Computed values

r2SCAN+rVV10 predicts that SbP5 [Cm] (temperature: 300 K) has a κph of 6.9 W/mK, a monoisotopic lattice thermal conductivity of 6.9 W/mK, a lattice thermal conductivity at a grain size of 100 nm of 5.0 W/mK, a lattice heat diffusivity of 4.5 mm²/s, an isochoric volumetric heat capacity of 1.54 MJ/(m³ K) and a specific-heat-weighted anharmonic phonon linewidth in percent of frequency of 1.0.